Simulation summary

Ti3Mo2Zn (space group #65) / DFT (PBEsol) / longitudinal sound velocity vl (polycrystalline) 5.748 km/s / transverse elastic wave velocity in the polycrystal 2.874 km/s / Debye temperature (elastic) 387.8 K
Sn2Si8GeC (space group #8) / DFT (PBEsol) / longitudinal sound velocity vl (polycrystalline) 6.507 km/s / transverse elastic wave velocity in the polycrystal 3.766 km/s / Debye temperature (elastic) 454.9 K
TaAlSi (space group #43) / DFT (PBEsol) / longitudinal sound velocity vl (polycrystalline) 5.957 km/s / transverse elastic wave velocity in the polycrystal 3.438 km/s / Debye temperature (elastic) 458.5 K
Zr4NiCu (space group #65) / DFT (PBEsol) / longitudinal sound velocity vl (polycrystalline) 5.025 km/s / transverse elastic wave velocity in the polycrystal 2.505 km/s / Debye temperature (elastic) 317.5 K
GaAl2P2N (space group #44) / DFT (PBEsol) / longitudinal sound velocity vl (polycrystalline) 7.406 km/s / transverse elastic wave velocity in the polycrystal 4.095 km/s / Debye temperature (elastic) 531.3 K
Ba2LaFeO6 (space group Fm-3m) / SevenNet-0 (machine-learned potential) (remark: not the ground state) / longitudinal sound velocity vl (polycrystalline) 4.351 km/s / transverse elastic wave velocity in the polycrystal 1.433 km/s / Debye temperature (elastic) 195.1 K
NbIrPb (space group #216) / PET-OMAD-S (machine-learned potential) / longitudinal sound velocity vl (polycrystalline) 4.110 km/s / transverse elastic wave velocity in the polycrystal 1.769 km/s / Debye temperature (elastic) 217.4 K
NaMgHgSb (space group F-43m) / PET-OMAD-S (machine-learned potential) / longitudinal sound velocity vl (polycrystalline) 2.970 km/s / transverse elastic wave velocity in the polycrystal 1.527 km/s / Debye temperature (elastic) 178.0 K